Relaxed structures from a DFT study of Au on Ge's site at the perfect screw dislocation in Ge (Fd-3m)

They can include metastable forms and reference structures, such as a clean host or a free molecule. Learned potentials proposed many of the starting structures, and made any amorphous part.

The defect in the dipole's cell (AuGe575, charge -1), relaxed in r2SCAN:
576
Lattice="21.2816 -19.7002 2.0054 20.7081 19.7002 -2.014 0 0 16.0607" pbc="T T T"
Ge 30.176 10.253 -1.015
Ge 27.842 9.485 -0.79
Ge 13.867 6.904 -0.654
Ge 13.872 9.363 -0.719
Ge 25.509 6.25 -0.614
Ge 16.189 10.207 -0.583
Ge 23.176 10.285 -0.579
Ge 25.49 13.59 -0.615
Ge 18.554 6.139 -0.488
Ge 20.868 6.985 -0.483
Ge 20.857 9.444 -0.528
Ge 16.187 12.668 -0.549
Ge 23.168 12.748 -0.522
Ge 18.502 13.509 -0.475
Ge 18.586 3.681 -0.339
Ge 18.477 15.968 -0.338
Ge 20.784 16.822 -0.317
Ge 20.72 19.278 -0.059
Ge 16.447 0.381 -0.022
Ge 23.339 0.445 0.008
Ge 40.813 0.406 0.001
Ge 14.19 -0.474 0.057
Ge 5.838 0.474 0.091
Ge 30.161 0.569 0.239
Ge 14.117 -2.938 0.379
Ge 5.713 2.923 0.379
Ge 36.073 3.624 0.386
Ge 25.76 -3.609 0.452
Ge 33.761 2.752 0.503
Ge 28.065 -2.714 0.602
Ge 8.046 3.672 0.634
Ge 11.829 -6.294 0.745
Ge 11.837 -3.875 0.668
Ge 8.046 6.152 0.74
Ge 30.462 -6.971 0.884
Ge 31.356 6.97 0.861
Ge 31.362 9.43 0.941
Ge 30.464 -9.438 0.962
Ge 10.361 9.419 1.019
Ge 9.475 -6.987 1.077
Ge 10.361 6.952 1.098
Ge 32.775 -6.162 1.237
Ge 28.972 3.856 1.235
Ge 29.002 6.277 1.186
Ge 12.697 10.195 1.242
Ge 32.772 -3.681 1.349
Ge 26.677 10.286 1.272
Ge 26.676 12.756 1.339
Ge 7.067 -2.774 1.438
Ge 12.752 2.799 1.411
Ge 26.675 2.927 1.395
Ge 15.051 6.107 1.403
Ge 24.358 7.007 1.436
Ge 17.362 9.403 1.442
Ge 24.35 9.467 1.412
Ge 15.013 13.485 1.447
Ge 22.04 6.168 1.531
Ge 17.371 6.943 1.493
Ge 19.68 10.245 1.48
Ge 19.67 12.703 1.526
Ge 21.984 13.546 1.512
Ge 4.753 -3.641 1.56
Ge 35.107 -2.938 1.589
Ge 15.07 3.645 1.557
Ge 10.754 -0.569 1.678
Ge 19.759 2.857 1.706
Ge 22.065 3.708 1.675
Ge 21.952 16.004 1.66
Ge 34.984 -0.49 1.874
Ge 17.541 -0.451 2.046
Ge 2.293 0.44 1.987
Ge 12.97 0.37 1.971
Ge 19.842 0.403 2
Ge 37.301 0.374 1.983
Au 26.665 0.528 1.962
Ge 24.386 -0.352 2.147
Ge 6.973 -0.34 2.121
Ge 20.038 -16.838 2.271
Ge 22.344 -15.982 2.297
Ge 22.246 -3.691 2.329
Ge 17.598 -2.909 2.289
Ge 37.251 2.823 2.347
Ge 22.321 -13.523 2.435
Ge 19.957 -6.998 2.449
Ge 15.291 -3.754 2.388
Ge 24.547 -2.808 2.4
Ge 4.543 3.743 2.393
Ge 17.656 -12.765 2.472
Ge 24.635 -12.681 2.517
Ge 17.649 -10.303 2.528
Ge 19.966 -9.458 2.488
Ge 15.303 -6.212 2.527
Ge 22.271 -6.151 2.468
Ge 15.336 -13.609 2.559
Ge 24.635 -10.22 2.553
Ge 26.957 -6.913 2.639
Ge 10.626 -2.895 2.615
Ge 32.512 3.607 2.63
Ge 12.988 -9.497 2.73
Ge 26.952 -9.374 2.697
Ge 12.99 -7.046 2.74
Ge 29.306 -3.645 2.719
Ge 29.296 -6.122 2.823
Ge 9.2 3.008 2.768
Ge 32.532 6.084 2.788
Ge 30.011 0.532 2.898
Ge 30.174 10.258 3.006
Ge 9.103 0.597 3.052
Ge 33.98 -7.051 3.241
Ge 8.3 -6.132 3.156
Ge 30.145 2.95 3.164
Ge 11.549 6.114 3.177
Ge 8.317 -3.658 3.283
Ge 11.552 3.643 3.322
Ge 27.842 7.002 3.258
Ge 13.865 9.399 3.303
Ge 27.843 9.467 3.255
Ge 31.619 -2.887 3.38
Ge 25.529 6.155 3.423
Ge 13.873 6.933 3.368
Ge 16.19 10.216 3.434
Ge 23.173 10.274 3.435
Ge 25.485 13.576 3.388
Ge 25.56 3.664 3.499
Ge 18.546 6.131 3.525
Ge 20.862 6.976 3.527
Ge 20.854 9.435 3.485
Ge 16.181 12.675 3.466
Ge 23.167 12.734 3.49
Ge 18.497 13.517 3.542
Ge 36.284 -3.757 3.591
Ge 3.547 -2.837 3.629
Ge 16.261 2.819 3.625
Ge 38.591 -2.911 3.693
Ge 23.232 2.882 3.703
Ge 18.573 3.671 3.672
Ge 18.473 15.977 3.682
Ge 20.778 16.827 3.704
Ge 27.866 -0.56 3.843
Ge 38.536 -0.453 3.932
Ge 3.382 -0.392 3.984
Ge 16.307 0.372 3.999
Ge 33.944 0.364 4.003
Ge 40.838 0.402 3.986
Ge 20.697 19.281 3.985
Ge 13.989 -0.49 4.106
Ge 20.948 -0.43 4.066
Ge 23.209 0.436 4.07
Ge 5.639 0.46 4.072
Ge 23.521 -16.806 4.276
Ge 18.857 -16.028 4.315
Ge 18.759 -3.736 4.317
Ge 21.062 -2.882 4.3
Ge 31.717 -0.557 4.313
Ge 18.785 -6.194 4.449
Ge 14.114 -2.939 4.392
Ge 5.712 2.924 4.396
Ge 36.05 3.64 4.415
Ge 18.83 -13.568 4.46
Ge 25.807 -13.5 4.528
Ge 21.147 -12.722 4.454
Ge 21.138 -10.261 4.499
Ge 23.458 -9.421 4.546
Ge 16.472 -7.035 4.523
Ge 23.451 -6.96 4.499
Ge 25.756 -3.655 4.454
Ge 14.154 -12.8 4.614
Ge 16.474 -9.495 4.551
Ge 25.77 -6.118 4.605
Ge 11.782 -3.69 4.644
Ge 28.107 -2.873 4.649
Ge 33.727 2.792 4.553
Ge 28.129 -12.684 4.703
Ge 14.159 -10.343 4.687
Ge 28.13 -10.226 4.72
Ge 11.781 -6.171 4.747
Ge 7.991 3.86 4.69
Ge 8.001 6.28 4.772
Ge 30.468 -6.983 4.905
Ge 31.348 6.937 4.864
Ge 31.352 9.405 4.95
Ge 30.46 -9.445 4.973
Ge 10.365 9.43 5.037
Ge 9.466 -6.975 5.104
Ge 10.356 6.968 5.106
Ge 32.823 -6.295 5.237
Ge 29.035 6.127 5.216
Ge 32.838 -3.876 5.313
Ge 29.03 3.642 5.308
Ge 12.695 10.21 5.288
Ge 26.661 10.307 5.283
Ge 7.076 -2.817 5.419
Ge 15.049 6.091 5.417
Ge 24.351 6.989 5.438
Ge 24.349 9.456 5.42
Ge 26.659 12.765 5.357
Ge 12.763 2.76 5.46
Ge 26.706 2.862 5.538
Ge 22.031 6.17 5.545
Ge 17.369 6.937 5.509
Ge 17.362 9.399 5.456
Ge 19.682 10.242 5.493
Ge 19.674 12.703 5.537
Ge 15.016 13.487 5.472
Ge 21.991 13.548 5.522
Ge 4.758 -3.663 5.562
Ge 35.114 -2.94 5.601
Ge 15.078 3.624 5.578
Ge 9.072 0.55 5.694
Ge 19.75 2.858 5.716
Ge 22.059 3.713 5.683
Ge 21.964 16.009 5.67
Ge 35.178 -0.476 5.912
Ge 26.831 0.41 5.857
Ge 17.509 -0.458 6.027
Ge 6.857 -0.39 5.986
Ge 24.495 -0.394 6.042
Ge 19.782 0.404 6.007
Ge 37.438 0.376 5.999
Ge 12.854 0.325 6.136
Ge 2.289 0.437 6.054
Ge 20.045 -16.844 6.28
Ge 22.351 -15.994 6.306
Ge 22.246 -3.692 6.341
Ge 17.581 -2.913 6.297
Ge 37.27 2.82 6.347
Ge 22.326 -13.534 6.449
Ge 15.279 -3.764 6.408
Ge 24.559 -2.842 6.398
Ge 4.54 3.741 6.406
Ge 17.652 -12.758 6.492
Ge 24.64 -12.692 6.533
Ge 17.647 -10.298 6.545
Ge 19.965 -9.455 6.507
Ge 19.958 -6.996 6.468
Ge 15.296 -6.222 6.534
Ge 22.274 -6.151 6.481
Ge 15.332 -13.599 6.587
Ge 24.632 -10.234 6.57
Ge 9.2 2.874 6.636
Ge 12.973 -9.504 6.712
Ge 26.958 -9.422 6.708
Ge 12.976 -7.043 6.704
Ge 26.952 -6.96 6.651
Ge 29.303 -3.724 6.747
Ge 32.495 3.63 6.69
Ge 10.628 -3.022 6.776
Ge 32.517 6.105 6.815
Ge 29.286 -6.176 6.864
Ge 31.717 -0.626 6.948
Ge 30.17 10.245 7.014
Ge 10.725 -0.613 7.067
Ge 8.279 -6.13 7.181
Ge 31.642 -3.037 7.248
Ge 11.528 6.109 7.185
Ge 27.833 7.016 7.224
Ge 27.837 9.469 7.24
Ge 33.978 -7.034 7.308
Ge 8.279 -3.66 7.331
Ge 30.185 2.863 7.347
Ge 11.51 3.635 7.306
Ge 13.871 9.362 7.312
Ge 25.522 6.172 7.434
Ge 13.866 6.904 7.377
Ge 16.189 10.207 7.447
Ge 23.177 10.28 7.444
Ge 25.489 13.589 7.414
Ge 25.539 3.709 7.549
Ge 18.552 6.14 7.543
Ge 20.867 6.984 7.547
Ge 20.857 9.443 7.502
Ge 16.188 12.667 7.481
Ge 23.17 12.744 7.505
Ge 36.283 -3.756 7.604
Ge 3.569 -2.841 7.634
Ge 18.503 13.509 7.555
Ge 38.587 -2.909 7.719
Ge 16.28 2.826 7.653
Ge 23.225 2.886 7.708
Ge 18.586 3.682 7.692
Ge 18.481 15.968 7.692
Ge 20.786 16.825 7.711
Ge 33.849 0.316 7.87
Ge 38.533 -0.455 7.995
Ge 3.523 -0.392 8.005
Ge 20.972 -0.422 8.032
Ge 27.841 -0.407 8.02
Ge 16.432 0.381 8.021
Ge 23.273 0.431 7.991
Ge 40.814 0.407 8.027
Ge 20.723 19.28 7.967
Ge 14.179 -0.476 8.096
Ge 5.839 0.473 8.121
Ge 23.514 -16.805 8.302
Ge 18.867 -16.022 8.321
Ge 18.755 -3.727 8.326
Ge 21.061 -2.877 8.307
Ge 30.057 0.541 8.305
Ge 14.113 -2.941 8.411
Ge 5.713 2.921 8.41
Ge 36.068 3.621 8.417
Ge 18.837 -13.564 8.47
Ge 21.151 -12.72 8.463
Ge 21.142 -10.261 8.512
Ge 16.464 -7.032 8.539
Ge 23.452 -6.96 8.514
Ge 18.779 -6.187 8.463
Ge 25.752 -3.666 8.464
Ge 33.753 2.753 8.533
Ge 25.809 -13.502 8.553
Ge 14.142 -12.78 8.636
Ge 16.469 -9.492 8.569
Ge 23.459 -9.419 8.56
Ge 25.773 -6.127 8.614
Ge 28.075 -2.827 8.614
Ge 14.142 -10.311 8.701
Ge 11.835 -3.879 8.698
Ge 8.046 3.671 8.666
Ge 28.123 -12.667 8.773
Ge 28.127 -10.214 8.77
Ge 11.824 -6.299 8.775
Ge 8.046 6.15 8.774
Ge 30.47 -6.994 8.934
Ge 31.348 6.967 8.893
Ge 30.468 -9.454 9.003
Ge 31.357 9.428 8.972
Ge 9.471 -6.994 9.107
Ge 10.362 6.948 9.135
Ge 10.362 9.414 9.06
Ge 28.994 6.271 9.221
Ge 32.783 -6.177 9.269
Ge 28.984 3.85 9.294
Ge 12.698 10.191 9.276
Ge 26.676 10.285 9.299
Ge 32.789 -3.699 9.374
Ge 12.752 2.798 9.442
Ge 15.05 6.108 9.434
Ge 24.35 9.465 9.433
Ge 26.675 12.754 9.368
Ge 7.066 -2.773 9.467
Ge 17.369 6.946 9.523
Ge 24.358 7.004 9.455
Ge 17.362 9.404 9.472
Ge 19.679 10.246 9.509
Ge 15.016 13.481 9.478
Ge 21.982 13.552 9.536
Ge 4.753 -3.642 9.59
Ge 35.117 -2.94 9.621
Ge 26.703 2.913 9.572
Ge 15.07 3.647 9.588
Ge 22.041 6.167 9.56
Ge 19.67 12.705 9.556
Ge 10.751 -0.571 9.713
Ge 19.761 2.857 9.735
Ge 22.067 3.708 9.703
Ge 21.951 16.008 9.688
Ge 34.995 -0.488 9.897
Ge 26.636 0.453 9.934
Ge 2.296 0.442 10.014
Ge 12.965 0.371 10.008
Ge 19.842 0.404 10.035
Ge 37.312 0.375 10.007
Ge 17.541 -0.453 10.082
Ge 24.377 -0.394 10.057
Ge 6.971 -0.34 10.153
Ge 20.038 -16.838 10.298
Ge 22.344 -15.982 10.325
Ge 17.596 -2.91 10.32
Ge 15.289 -3.756 10.419
Ge 22.24 -3.694 10.352
Ge 24.547 -2.841 10.403
Ge 37.258 2.825 10.374
Ge 4.544 3.745 10.423
Ge 22.32 -13.523 10.465
Ge 17.654 -12.766 10.503
Ge 24.635 -12.682 10.548
Ge 19.965 -9.459 10.519
Ge 19.956 -6.998 10.478
Ge 22.271 -6.152 10.494
Ge 15.333 -13.61 10.59
Ge 17.647 -10.304 10.558
Ge 24.634 -10.221 10.585
Ge 15.301 -6.213 10.557
Ge 10.624 -2.898 10.644
Ge 26.951 -9.377 10.73
Ge 26.957 -6.919 10.672
Ge 32.547 3.639 10.669
Ge 12.983 -9.499 10.76
Ge 12.988 -7.048 10.77
Ge 29.308 -3.649 10.752
Ge 9.2 3.006 10.8
Ge 32.546 6.108 10.819
Ge 29.296 -6.125 10.865
Ge 30.103 0.593 10.942
Ge 30.176 10.266 11.037
Ge 9.099 0.596 11.084
Ge 8.299 -6.132 11.185
Ge 30.197 3.004 11.218
Ge 11.55 6.111 11.211
Ge 33.983 -7.056 11.275
Ge 8.315 -3.657 11.314
Ge 27.845 7.02 11.293
Ge 13.865 9.399 11.337
Ge 27.845 9.48 11.286
Ge 31.627 -2.897 11.393
Ge 11.552 3.641 11.355
Ge 13.873 6.933 11.401
Ge 25.485 13.579 11.416
Ge 25.521 6.205 11.462
Ge 20.853 9.437 11.513
Ge 16.191 10.216 11.465
Ge 23.168 10.287 11.452
Ge 16.182 12.674 11.499
Ge 23.164 12.744 11.512
Ge 36.288 -3.761 11.623
Ge 25.539 3.747 11.572
Ge 18.545 6.132 11.554
Ge 20.861 6.977 11.556
Ge 18.497 13.518 11.573
Ge 38.595 -2.912 11.723
Ge 3.547 -2.836 11.658
Ge 16.263 2.818 11.654
Ge 23.237 2.896 11.735
Ge 18.573 3.672 11.7
Ge 18.473 15.978 11.714
Ge 20.777 16.829 11.735
Ge 27.977 -0.328 11.89
Ge 38.55 -0.453 11.955
Ge 3.379 -0.391 12.014
Ge 16.314 0.373 12.035
Ge 33.984 0.373 12.029
Ge 40.846 0.405 12.012
Ge 20.695 19.283 12.016
Ge 13.994 -0.49 12.14
Ge 21.014 -0.414 12.076
Ge 23.301 0.445 12.059
Ge 5.636 0.462 12.102
Ge 23.522 -16.805 12.305
Ge 18.863 -16.025 12.342
Ge 18.77 -3.727 12.345
Ge 21.076 -2.87 12.329
Ge 31.77 -0.568 12.308
Ge 14.116 -2.939 12.424
Ge 5.711 2.925 12.427
Ge 36.072 3.647 12.446
Ge 18.834 -13.564 12.489
Ge 21.15 -12.716 12.483
Ge 21.143 -10.255 12.529
Ge 23.458 -6.946 12.529
Ge 18.793 -6.185 12.479
Ge 25.749 -3.627 12.481
Ge 25.808 -13.498 12.559
Ge 14.166 -12.787 12.646
Ge 16.481 -9.487 12.582
Ge 23.462 -9.41 12.576
Ge 16.478 -7.027 12.552
Ge 25.778 -6.097 12.632
Ge 28.066 -2.758 12.599
Ge 33.755 2.804 12.581
Ge 28.128 -12.681 12.736
Ge 14.166 -10.331 12.717
Ge 11.783 -3.688 12.674
Ge 7.991 3.861 12.721
Ge 28.129 -10.222 12.755
Ge 11.782 -6.167 12.777
Ge 8.001 6.281 12.802
Ge 30.463 -6.973 12.945
Ge 31.36 6.953 12.896
Ge 30.457 -9.438 13.011
Ge 31.359 9.418 12.98
Ge 9.467 -6.968 13.133
Ge 10.356 6.969 13.137
Ge 10.364 9.43 13.067
Ge 29.045 6.153 13.249
Ge 32.822 -6.295 13.267
Ge 32.828 -3.876 13.346
Ge 29.047 3.676 13.348
Ge 12.693 10.214 13.319
Ge 26.66 10.318 13.313
Ge 7.074 -2.813 13.448
Ge 15.05 6.091 13.447
Ge 24.338 9.493 13.443
Ge 26.66 12.773 13.387
Ge 12.764 2.759 13.489
Ge 17.37 6.937 13.539
Ge 24.336 7.042 13.46
Ge 17.364 9.399 13.486
Ge 19.683 10.243 13.523
Ge 15.015 13.487 13.502
Ge 4.757 -3.66 13.591
Ge 35.113 -2.941 13.628
Ge 26.705 2.937 13.581
Ge 15.08 3.623 13.607
Ge 22.032 6.175 13.574
Ge 19.674 12.704 13.567
Ge 21.992 13.549 13.552
Ge 9.07 0.551 13.725
Ge 19.75 2.86 13.744
Ge 22.054 3.714 13.715
Ge 21.962 16.01 13.7
Ge 35.211 -0.479 13.938
Ge 26.853 0.498 13.926
Ge 17.547 -0.454 14.05
Ge 6.854 -0.388 14.016
Ge 19.836 0.408 14.03
Ge 37.463 0.378 14.023
Ge 24.535 -0.367 14.082
Ge 2.288 0.438 14.086
Ge 12.854 0.325 14.167
Ge 20.049 -16.842 14.309
Ge 22.354 -15.99 14.336
Ge 17.593 -2.908 14.326
Ge 15.286 -3.758 14.438
Ge 22.259 -3.675 14.373
Ge 24.57 -2.815 14.435
Ge 37.282 2.822 14.38
Ge 4.54 3.743 14.436
Ge 22.329 -13.529 14.479
Ge 17.661 -12.751 14.522
Ge 19.973 -9.446 14.537
Ge 19.967 -6.986 14.498
Ge 22.284 -6.136 14.513
Ge 15.344 -13.592 14.618
Ge 24.643 -12.683 14.563
Ge 17.655 -10.291 14.576
Ge 24.635 -10.223 14.6
Ge 15.304 -6.216 14.564
Ge 12.981 -9.495 14.744
Ge 26.959 -9.402 14.739
Ge 12.981 -7.035 14.734
Ge 26.953 -6.932 14.684
Ge 9.201 2.875 14.666
Ge 32.526 3.648 14.713
Ge 29.258 -3.62 14.754
Ge 10.629 -3.021 14.806
Ge 32.534 6.119 14.843
Ge 29.274 -6.107 14.879
Ge 31.773 -0.615 14.938
Ge 10.725 -0.612 15.096
Ge 8.281 -6.125 15.211
Ge 11.529 6.109 15.214
Ge 33.975 -7.028 15.341
Ge 31.626 -3.014 15.272
Ge 11.512 3.635 15.334
Ge 27.839 7.037 15.256
Ge 8.278 -3.656 15.359
Ge 30.224 2.894 15.372
Ge 25.5 3.817 15.54
Ge 36.277 -3.756 15.635
Ge 38.582 -2.908 15.749
Ge 3.567 -2.841 15.665
Ge 16.281 2.827 15.681
Ge 23.226 2.896 15.737
Ge 33.886 0.322 15.886
Ge 38.532 -0.454 16.031
Ge 3.521 -0.391 16.037
Ge 27.94 -0.261 16.046
Ge 21.018 -0.411 16.075
Ge 23.514 -16.803 16.333
Ge 21.077 -2.867 16.345
Ge 18.876 -16.018 16.352
Ge 18.767 -3.717 16.357
Ge 18.844 -13.559 16.501
Ge 21.157 -12.713 16.494
Ge 21.15 -10.252 16.543
Ge 23.463 -6.94 16.548
Ge 18.788 -6.179 16.493
Ge 25.81 -13.498 16.583
Ge 16.478 -9.484 16.599
Ge 23.467 -9.404 16.591
Ge 16.472 -7.025 16.569
Ge 25.782 -6.086 16.649
Ge 14.155 -12.769 16.665
Ge 14.151 -10.302 16.731
Ge 28.123 -12.661 16.801
Ge 28.126 -10.207 16.797
